First-principles data

We ran optB88-vdW//rev-vdW-DF2 on the reaction BH2OC(CH3)(CHC(CH3)(O))* → acac* + BH2* on Ir(100) (acac: acetylacetonate) (remark: the same calculation in rev-vdW-DF2 missed its lab check; a bond is so stretched that an adsorbate may be little more than its pieces; a lower, chelated state may have been missed; the barrier may be far too high, as the path may not begin at the reactant's lowest pose; a reactant or product has no intact minimum; further bonds break past the saddle) and found that its energy barrier for the surface reaction from the adsorbed initial state is 1.38 eV.
When Cl atom transfer from adsorbed AlH(CH3)2Cl to the Al-terminated NiAl(100) surface, leaving AlH(CH3)2* is calculated with optB88-vdW//rev-vdW-DF2 (remark: the same calculation in rev-vdW-DF2 missed its lab check; a bond is so stretched that an adsorbate may be little more than its pieces), the energy barrier for the surface reaction from the adsorbed initial state is 0.21 eV.
We ran r²SCAN+rVV10//rev-vdW-DF2 on the elementary reaction Si3H8* → SiH3SiHSiH3* + H* on the Si-terminated (111) surface of C54-phase TiSi2 at a preadsorbed F coverage of 15.4 nm⁻² (in-plane cell area 1.36 nm²) (remark: the same calculation in rev-vdW-DF2 missed its lab check on clean surfaces' barriers; the surface itself rearranges; the layer rearranges into a lower form than its reference; an adsorbed state may be short-lived; it may split as it lands; the layer has a lower arrangement that the search missed; counts from the reactant's rearranged layer; the top may be too high, as its layer is in a higher form than the reactant's; may include a further rebuilding of the surface) and found that its energy barrier for the surface reaction from the adsorbed initial state is 2.60 eV.
When N2(ads) → 2 N(ads) on Rh(100) is calculated with r²SCAN+rVV10//rev-vdW-DF2 (remark: the same calculation in rev-vdW-DF2 missed its lab check), the energy barrier for the surface reaction from the adsorbed initial state is 1.46 eV and the TS energy vs. gas-phase reactant is 0.52 eV.